crystal  symmetry  method  result
ordered Hf1.5Zr0.5Mn  P4/mmm  r²SCAN  mean Bader atomic volume of hafnium 20.0 Å³; mean Bader atomic volume of zirconium 20.2 Å³; mean Bader atomic volume of manganese 18.9 Å³
AlBa2Si  P21/m  r²SCAN  mean Bader atomic volume of barium 32.9 Å³; mean Bader atomic volume of aluminum 31.0 Å³; mean Bader atomic volume of silicon 42.5 Å³
Au3Ba5  P63/mcm  r²SCAN  mean Bader atomic volume of barium 34.7 Å³; mean Bader atomic volume of gold 44.3 Å³
AuMg11Ba  C2/m  r²SCAN  mean Bader atomic volume of barium 30.6 Å³; mean Bader atomic volume of magnesium 18.0 Å³; mean Bader atomic volume of gold 63.0 Å³
Mo3WSe2S6  P-6m2  r2SCAN+rVV10  mean Bader atomic volume of tungsten 12.9 Å³; mean Bader atomic volume of molybdenum 12.8 Å³; mean Bader atomic volume of selenium 22.9 Å³; mean Bader atomic volume of sulfur 21.2 Å³
Al2Si2O9H4  Cc  r2SCAN+rVV10  mean Bader atomic volume of aluminum 3.2 Å³; mean Bader atomic volume of hydrogen 2.4 Å³; mean Bader atomic volume of silicon 2.7 Å³; mean Bader atomic volume of oxygen 15.4 Å³
VNbP  Pnma  r²SCAN  mean Bader atomic volume of niobium 14.2 Å³; mean Bader atomic volume of vanadium 10.4 Å³; mean Bader atomic volume of phosphorus 17.2 Å³
Sn3Au8Sr3  Pnnm  r²SCAN  mean Bader atomic volume of strontium 18.6 Å³; mean Bader atomic volume of gold 25.6 Å³; mean Bader atomic volume of tin 22.0 Å³
Mg2MnTi3S8  R-3m  r²SCAN  mean Bader atomic volume of magnesium 6.4 Å³; mean Bader atomic volume of manganese 11.1 Å³; mean Bader atomic volume of titanium 9.5 Å³; mean Bader atomic volume of sulfur 28.2 Å³
In6Ir5La7Ge3  P-6  r²SCAN  mean Bader atomic volume of lanthanum 22.7 Å³; mean Bader atomic volume of iridium 26.5 Å³; mean Bader atomic volume of indium 25.1 Å³; mean Bader atomic volume of germanium 22.8 Å³
PdYSi  Pmmn  r²SCAN  mean Bader atomic volume of yttrium 14.8 Å³; mean Bader atomic volume of palladium 22.1 Å³; mean Bader atomic volume of silicon 19.3 Å³
TaK2FrTe4  I-42m  r2SCAN+rVV10  mean Bader atomic volume of francium 43.5 Å³; mean Bader atomic volume of potassium 24.4 Å³; mean Bader atomic volume of tantalum 19.0 Å³; mean Bader atomic volume of tellurium 55.6 Å³
CuCa6Sb2  P-62m  r2SCAN+rVV10  mean Bader atomic volume of calcium 17.2 Å³; mean Bader atomic volume of copper 57.1 Å³; mean Bader atomic volume of antimony 54.6 Å³
AgPdBa2  P21/m  r²SCAN  mean Bader atomic volume of barium 31.6 Å³; mean Bader atomic volume of palladium 35.8 Å³; mean Bader atomic volume of silver 34.8 Å³
Pt4ScLa2Si3  P-4m2  r²SCAN  mean Bader atomic volume of lanthanum 20.7 Å³; mean Bader atomic volume of scandium 10.8 Å³; mean Bader atomic volume of platinum 24.3 Å³; mean Bader atomic volume of silicon 14.2 Å³
C13H28N2O13  P1  r2SCAN+rVV10  mean Bader atomic volume of carbon 5.9 Å³; mean Bader atomic volume of hydrogen 4.2 Å³; mean Bader atomic volume of oxygen 15.6 Å³; mean Bader atomic volume of nitrogen 15.2 Å³
Tl3NaCl6  P21/c  r2SCAN+rVV10  mean Bader atomic volume of sodium 8.8 Å³; mean Bader atomic volume of thallium 26.5 Å³; mean Bader atomic volume of chlorine 31.0 Å³
AgXeF9  I4/m  r2SCAN+rVV10  mean Bader atomic volume of silver 14.0 Å³; mean Bader atomic volume of xenon 10.8 Å³; mean Bader atomic volume of fluorine 13.7 Å³
Ba2As2TeO9  P-1  r²SCAN  mean Bader atomic volume of barium 24.8 Å³; mean Bader atomic volume of arsenic 7.9 Å³; mean Bader atomic volume of tellurium 19.0 Å³; mean Bader atomic volume of oxygen 16.2 Å³
CuPt6Mn  P4/mmm  r²SCAN  mean Bader atomic volume of manganese 9.4 Å³; mean Bader atomic volume of platinum 16.3 Å³; mean Bader atomic volume of copper 10.0 Å³
Al3Cu2NiTiSc2  Amm2  r²SCAN  mean Bader atomic volume of scandium 11.1 Å³; mean Bader atomic volume of titanium 11.5 Å³; mean Bader atomic volume of nickel 25.2 Å³; mean Bader atomic volume of copper 22.8 Å³; mean Bader atomic volume of aluminum 11.9 Å³
Sc4ZrCo5  P4/mmm  r²SCAN  mean Bader atomic volume of scandium 10.8 Å³; mean Bader atomic volume of zirconium 13.9 Å³; mean Bader atomic volume of cobalt 20.0 Å³
SnCo2Y2GeC  Cm  r²SCAN  mean Bader atomic volume of yttrium 15.4 Å³; mean Bader atomic volume of cobalt 14.2 Å³; mean Bader atomic volume of tin 26.1 Å³; mean Bader atomic volume of germanium 22.5 Å³; mean Bader atomic volume of carbon 13.5 Å³
Al2NiLa  Cmcm  r²SCAN  mean Bader atomic volume of lanthanum 23.8 Å³; mean Bader atomic volume of nickel 26.5 Å³; mean Bader atomic volume of aluminum 14.5 Å³
AcAsO  Cmcm  r²SCAN  mean Bader atomic volume of actinium 23.1 Å³; mean Bader atomic volume of arsenic 29.1 Å³; mean Bader atomic volume of oxygen 14.4 Å³
Sr2C2I  P-1  r2SCAN+rVV10  mean Bader atomic volume of strontium 19.9 Å³; mean Bader atomic volume of carbon 19.5 Å³; mean Bader atomic volume of iodine 49.7 Å³
Sc3Co2Ge4  C2/m  r²SCAN  mean Bader atomic volume of scandium 11.3 Å³; mean Bader atomic volume of cobalt 14.2 Å³; mean Bader atomic volume of germanium 21.5 Å³
NpCd2MgO6  P21/c  r2SCAN+U  mean Bader atomic volume of magnesium 4.7 Å³; mean Bader atomic volume of cadmium 14.1 Å³; mean Bader atomic volume of neptunium 13.5 Å³; mean Bader atomic volume of oxygen 12.8 Å³
HfPtSi2  Cmcm  r²SCAN  mean Bader atomic volume of hafnium 14.2 Å³; mean Bader atomic volume of platinum 25.0 Å³; mean Bader atomic volume of silicon 12.7 Å³
NiCu2S4  Imma  r²SCAN  mean Bader atomic volume of copper 11.6 Å³; mean Bader atomic volume of nickel 9.2 Å³; mean Bader atomic volume of sulfur 19.9 Å³
Ti4C2P  Cmcm  r²SCAN  mean Bader atomic volume of titanium 9.6 Å³; mean Bader atomic volume of carbon 13.5 Å³; mean Bader atomic volume of phosphorus 21.2 Å³
TlHI2  P21/c  r2SCAN+rVV10  mean Bader atomic volume of thallium 33.3 Å³; mean Bader atomic volume of hydrogen 6.2 Å³; mean Bader atomic volume of iodine 48.7 Å³